Computed values

compound & symmetry & case & method & remark & result \\
\hline
ZrSiGeO6 & P2 & - & revPBE & doubtful & hole effective mass (harmonic mean over directions) 2.495 m₀ \\
InBr (indium(I) bromide) & Cmcm & two-dimensional crystal, 1L & rev-vdW-DF2 & - & hole effective mass (harmonic mean over directions) 0.617 m₀ \\
Hf3SnGe2Si2O16 & C2 & - & mBJ & doubtful & hole effective mass (harmonic mean over directions) 1.911 m₀ \\
YSbO4 & P2/c & - & PBE & doubtful & hole effective mass (harmonic mean over directions) 2.977 m₀ \\
cubic boron arsenide & F-43m & - & r2SCAN & - & hole effective mass (harmonic mean over directions) 0.217 m₀ \\
Hg4TiGeSe8 & C2 & - & PBEsol & - & hole effective mass (harmonic mean over directions) 0.894 m₀; alloy formation enthalpy from the I-4 parent compounds Hg2GeSe4 and Hg2TiSe4 -0.077 meV/atom \\
SnSi5 & P3m1 & - & r2SCAN & doubtful: the gap is so narrow that the bands may be inverted & hole effective mass (harmonic mean over directions) 0.195 m₀ \\
MgZnCl4 & P2/m & - & PBE+D3 & - & hole effective mass (harmonic mean over directions) 1.399 m₀ \\
InGa4AlN6 & P3 & - & r2SCAN & - & hole effective mass (harmonic mean over directions) 0.464 m₀; alloy formation enthalpy from the P31m parent compounds Ga5AlN6 and In5AlN6 7.385 meV/atom \\
Al5GaP2As4 & Cm & - & rev-vdW-DF2 & - & hole effective mass (harmonic mean over directions) 0.252 m₀ \\
SnBiSbTe4 & R3m & sheet, 1 layer & LDA & - & hole effective mass (harmonic mean over directions) 0.169 m₀ \\
W3S5Se & Cm & two-dimensional crystal, 1L & PBE & doubtful & hole effective mass (harmonic mean over directions) 0.410 m₀ \\
GeHf2N4 & P21/m & - & PBE & doubtful & hole effective mass (harmonic mean over directions) 1.347 m₀ \\
Mg3PbO4 & I4mm & - & PBE+D3(BJ) & doubtful & hole effective mass (harmonic mean over directions) 0.925 m₀ \\
Mg2BiSb3O12 & Cmm2 & - & LDA & - & hole effective mass (harmonic mean over directions) 1.506 m₀ \\
WSSe & P-3m1 & - & optB88-vdW & - & hole effective mass (harmonic mean over directions) 0.735 m₀ \\
Zn4SSeTe2 & Pmm2 & - & PBE & - & hole effective mass (harmonic mean over directions) 0.205 m₀; G_VRH 25.17 GPa; E_VRH 64.91 GPa; maximum phonon frequency at Γ (simulation cell) 264.6 cm⁻¹; ν (Hill average) 0.289; polycrystalline longitudinal elastic wave velocity vl 4.081 km s⁻¹ \\
Pb2TiSnO6 & I4mm & - & PBE & - & hole effective mass (harmonic mean over directions) 0.724 m₀; elastic modulus C11 203.3 GPa; elastic modulus C12 46.36 GPa; elastic modulus C13 47.94 GPa; elastic modulus C33 50.61 GPa; elastic modulus C44 3.62 GPa \\
PtS2 & P-3m1 & - & rev-vdW-DF2 & - & hole effective mass (harmonic mean over directions) 0.758 m₀ \\
SnO (stannous oxide) & Pmn21 & - & LDA & - & hole effective mass (harmonic mean over directions) 0.856 m₀ \\
CsRbO2 & Imm2 & - & PBE & - & hole effective mass (harmonic mean over directions) 1.826 m₀ \\
Ba2SrCl6 & P-62m & - & PBEsol & - & hole effective mass (harmonic mean over directions) 1.147 m₀; G_VRH 17.83 GPa; E_VRH 46.63 GPa; elastic modulus C11 65.51 GPa; elastic modulus C12 33.44 GPa; elastic modulus C13 27.39 GPa \\
GeSiSO3 & P1 & - & r2SCAN & doubtful & hole effective mass (harmonic mean over directions) 3.241 m₀ \\
GeSn2SiO8 & Pmmm & - & PBE & - & hole effective mass (harmonic mean over directions) 1.540 m₀; alloy formation enthalpy from the Pmmm parent compounds GeSi3O8 and GeSn3O8 61.76 meV/atom \\
HfZrSn4S8Se4 & Cm & - & rev-vdW-DF2 & - & hole effective mass (harmonic mean over directions) 0.327 m₀ \\
Pb2GeSi3N8 & Pm & - & PBE & doubtful & hole effective mass (harmonic mean over directions) 1.591 m₀ \\
MgCd2Zn3O6 & C2 & - & PBE & - & hole effective mass (harmonic mean over directions) 0.412 m₀; alloy formation enthalpy from the P-4m2 parent compounds MgZnO2 and CdZnO2 5.428 meV/atom \\
Mo2SSe3 & Cm & two-dimensional crystal, 3 monolayers & r²SCAN+rVV10 & - & hole effective mass (harmonic mean over directions) 0.906 m₀ \\
In4Al3GaS4Se4 & Pm & - & PBE+rVV10L & - & hole effective mass (harmonic mean over directions) 0.318 m₀ \\
4H-gallium(II) selenide & - & two-dimensional crystal, 2 monolayers & rev-vdW-DF2 & - & hole effective mass (harmonic mean over directions) 2.001 m₀ \\
In2Ga2Al2SbAs5 & C2 & - & PBEsol & doubtful: the gap is so narrow that the bands may be inverted & hole effective mass (harmonic mean over directions) 0.063 m₀ \\
BN (boron nitride) & P-6m2 & two-dimensional crystal, 2 monolayers & GLLB-SC & - & hole effective mass (harmonic mean over directions) 2.210 m₀ \\